| Formula | System | Functional | Remark | Integrated spin magnetization in the atom's Voronoi volume [electrons] |
|---|---|---|---|---|
| baddeleyite-type HfO2 | (Cu_i + La_Hf) complex, charge -1, spin 1/2, about C1 symmetry, nucleus: Hf with 7 O at 2.08 to 2.25 Å and 1 Cu at 2.59 Å, 2.59 Å from the atom with the most spin | PBEsol on HSE06 geometries | this charge is never the stable one | 0.110 |